formula & space group & case & functional & remark & highest-frequency Γ mode without LO–TO splitting [1/cm] \\
\hline
trigonal Zr$_{3}$SSe$_{5}$ & P3m1 & at p = 2 GPa & GFN1-xTB (tight binding) & doubtful: it relaxed to a cell whose proportions differ from the given one's by over 8%; without LO-TO splitting & 262 \\